| compound | symmetry | functional | result |
|---|---|---|---|
| Ca1 Hf1 N2 | R-3m, rhombohedral | DFT-HSE06 | cell volume per atom 13.0 Å3/atom |
| Cs1 H2 Rb1 S2 | Pm, monoclinic | DFT-HSE06 | computed electronic band gap 4.20 eV |